Calculated properties

crystal & case & method & remark & result \\
\hline
an isolated pair of neutral Li and Cr atoms & lowest electronic state found, spin-unrestricted & scalar-relativistic r2SCAN & - & N↑ − N↓ at 1.3 Å separation 5; N↑ − N↓ at 1.4 Å separation 5; N↑ − N↓ at 1.5 Å separation 5; N↑ − N↓ at 1.6 Å separation 5; N↑ − N↓ at 1.8 Å separation 5; N↑ − N↓ at 2 Å separation 5 \\
an isolated pair of neutral F and Tl atoms & lowest electronic state found, spin-unrestricted & scalar-relativistic r2SCAN & - & N↑ − N↓ at 0.6 Å separation 2; N↑ − N↓ at 0.7 Å separation 2; N↑ − N↓ at 0.8 Å separation 2; N↑ − N↓ at 0.9 Å separation 2; N↑ − N↓ at 1 Å separation 2; N↑ − N↓ at 1.1 Å separation 2 \\
pair of neutral Ru and Au atoms in vacuum & lowest electronic state found, unrestricted calculation & scalar-relativistic LDA & unlike r2SCAN's & N↑ − N↓ at 0.4 Å separation 3; N↑ − N↓ at 0.7 Å separation 1 \\
pair of neutral Pd and Hg atoms in vacuum & lowest electronic state found, unrestricted calculation & scalar-relativistic PBE0 & unlike r2SCAN's & N↑ − N↓ at 0.5 Å separation 2; N↑ − N↓ at 1 Å separation 0.00 \\
pair of neutral N and Nb atoms in vacuum & lowest electronic state found, unrestricted calculation & scalar-relativistic r2SCAN & spin-contaminated, so the true ground state's may differ & N↑ − N↓ at 0.8 Å separation 0.00; N↑ − N↓ at 0.9 Å separation 0.00; N↑ − N↓ at 1 Å separation 0.00 \\
pair of neutral Mg and Bi atoms in vacuum & lowest electronic state found, unrestricted calculation & scalar-relativistic LDA & unlike r2SCAN's & N↑ − N↓ at 2.6 Å separation 1 \\
pair of neutral Ba and La atoms in vacuum & lowest electronic state found, unrestricted calculation & scalar-relativistic r2SCAN & - & N↑ − N↓ at 2.4 Å separation 3; N↑ − N↓ at 2.6 Å separation 5; N↑ − N↓ at 2.8 Å separation 5 \\
pair of neutral Ar and V atoms in vacuum & lowest electronic state found, unrestricted calculation & scalar-relativistic CCSD(T) & unlike r2SCAN's & N↑ − N↓ at 0.25 Å separation 1; N↑ − N↓ at 1.1 Å separation 3; N↑ − N↓ at 1.3 Å separation 3; N↑ − N↓ at 1.4 Å separation 3; N↑ − N↓ at 1.5 Å separation 3; N↑ − N↓ at 1.6 Å separation 3 \\